Computed values

Compound & Space group & System & Method & Remark & Result \\
\hline
TiRu & - & film with its surfaces parallel to the (110) planes, slab thickness of about 9 Å & LDA & - & density of states within about 0.2 eV of the Fermi level 0.726 states/eV per atom \\
Au & Im-3m & (111) surface, 4.8 Å film & LDA & doubtful & density of states within about 0.2 eV of the Fermi level 0.237 states/eV per atom \\
MoN & P63/mmc & (11-20) surface, 5.7 Å film & r²SCAN & - & density of states within about 0.2 eV of the Fermi level 0.497 states/eV per atom \\
AlRu & - & film with its surfaces parallel to the (110) planes, slab thickness of about 12 Å & rev-vdW-DF2 & - & density of states within about 0.2 eV of the Fermi level 0.886 states/eV per atom \\
Te (100) & Cmmm & 6.8 Å thin film & GGA-PBEsol & doubtful & density of states within about 0.2 eV of the Fermi level 0.362 states/eV per atom \\
WCoB & Pnma & (001) surface, 13.1 Å film & GGA-PBE & - & density of states within about 0.2 eV of the Fermi level 0.565 states/eV per atom \\
Al6NiCo2Ru3 (10-10) & P-3m1 & 3.6 Å thin film & GGA-PBEsol & - & density of states within about 0.2 eV of the Fermi level 0.863 states/eV per atom; spin polarisation near the Fermi level -50.41 %; largest spin moment on one atom 1.278 μB \\
hcp Cu (0001) & - & 8.2 Å thin film & revPBE & - & density of states within about 0.2 eV of the Fermi level 0.370 states/eV per atom \\
TiS (11-20) & P-6m2 & 11.2 Å thin film & LDA & - & density of states within about 0.2 eV of the Fermi level 0.862 states/eV per atom \\
TiSn2Se6 & R-3 & sheet, 1 layer & PBE+D3(BJ) & - & density of states within about 0.2 eV of the Fermi level 0.324 states/eV per atom \\
NiPtGe2 (010) & P2_1/m & 3.6 Å thin film & GGA-PBEsol & - & density of states within about 0.2 eV of the Fermi level 0.510 states/eV per atom \\
NiAs-type VP & P63/mmc & (10-10) surface, 8.1 Å film & GGA-PBE & - & density of states within about 0.2 eV of the Fermi level 0.827 states/eV per atom; spin polarisation near the Fermi level 6.55 %; largest spin moment on one atom 0.704 μB \\
TiNbAlC & P-6m2 & (11-20) surface, 6.1 Å film & GGA-PBEsol & - & density of states within about 0.2 eV of the Fermi level 0.662 states/eV per atom \\
AuInSn & - & (110) film, about 9 Å thick & WC & doubtful & density of states within about 0.2 eV of the Fermi level 0.505 states/eV per atom \\
NbSSe & R3m & - & PBE+D3(BJ) & - & density of states within about 0.2 eV of the Fermi level 0.886 states/eV per atom; mean Fermi velocity 2.316 10⁵ m/s \\
PdPtSi2 & Pmc2_1 & - & GGA-PBE & - & density of states within about 0.2 eV of the Fermi level 0.255 states/eV per atom \\